Simulation summary

Task: estimate the DFT-r2SCAN result for Sc₃Au₅ (space group P-62m).
Answer: mean interband ε2 from 800 to 2500 nm 40

Task: estimate the DFT-r2SCAN result for molybdenum borocarbide (space group Cmcm).
Answer: mean Bader basin volume (Mo) 11.8 Å³, mean Bader basin volume (B) 8.1 Å³ and mean Bader basin volume (C) 9.6 Å³

Q: What does DFT-r2SCAN give for AuAs₂Te (space group P2/m)?
A: The volume is 23 Å³ per atom.

Q: What does DFT-r2SCAN give for Sc₃AgAl₃Sn₂ (space group P-62m)?
A: The plasma frequency is 3.41 eV, the rms Fermi velocity is 4.49 ×10⁵ m/s, the resistivity times mean free path is 19.5 ×10⁻¹⁶ Ω m², the lowest plasma frequency is 2.74 eV, the highest plasma frequency is 3.71 eV and the resistivity times mean free path along best axis is 16.8 ×10⁻¹⁶ Ω m².

Q: What does DFT-HSE06 give for EuTiO₃Cl (space group C2/m)?
A: The calculated band gap is 3.1 eV.

Task: estimate the DFT-r2SCAN result for NiRhGa₂ (space group P4/mmm).
Answer: reflectance (450 nm) 43 %, reflectance (550 nm) 43 %, reflectance (633 nm) 47 % and reflectance (650 nm) 48 %

Q: What does DFT-r2SCAN give for PdAu₇ (space group Fm-3m)?
A: The volume is 17 Å³ per atom.

Q: What does DFT-r2SCAN give for Cu₃CoCr₈Se₁₆ (space group P-4m2)?
A: The electrons per atom (filled shells, Se 4p) is 4.6 and the band centre from the Fermi level (filled shells, Se 4p) is -3.03 eV.

Q: What does DFT-r2SCAN give for Ba₁₃Ca₃ (space group Amm2)?
A: The energy of formation is 0.0 eV per atom.

Task: estimate the DFT-r2SCAN result for Sc₂Ti₄Cu₃N₃ (space group C2/c).
Answer: nearest neighbours (Ti–N) 2.03 Å, nearest neighbours (Sc–N) 2.28 Å and nearest neighbours (Cu–Cu) 2.61 Å

Q: What does r²SCAN+rVV10 give for WTe₂I (space group Pmmn)?
A: The volume is 30 Å³ per atom.

Task: estimate the DFT-r2SCAN result for Ru2CrGe (space group P4/mmm).
Answer: energy of formation -0.2 eV per atom

Task: estimate the DFT-r2SCAN result for Ag₅Ga₂Sn₂ (space group P-1).
Answer: unscreened plasma energy of free electrons 5.68 eV, least unscreened plasma energy over polarisations 4.46 eV, lowest plasmon 10.61 eV, plasmonic quality −ε1/ε2 at 633 nm 0.62, sunlight absorbed by an opaque piece 26 % and daylight through a 10 nm film 17 %

Q: What does r²SCAN+rVV10 give for Ba₃Pt₂ (space group R-3m)?
A: The bulk modulus is 20 GPa.

Q: What does DFT-r2SCAN give for LaFe₂Ni₃ (space group P6/mmm)?
A: The field gradient Vzz (La) is 5.79 ×10²¹ V/m², the field gradient's asymmetry (La) is 0.00, the quadrupole coupling size (La) is 28.9 MHz, the highest NQR line (La) is 6.19 MHz, the field gradient Vzz (Fe) is -8.36 ×10²¹ V/m² and the field gradient's asymmetry (Fe) is 0.00.

Task: estimate the DFT-r2SCAN result for L12 AgAu₃ (space group Pm-3m).
Answer: shear modulus 23.2 GPa, Young's modulus 66.0 GPa, Poisson ratio 0.42, density 16.6 g/cm³, hydrostatic bulk modulus 140 GPa and universal anisotropy index 0.87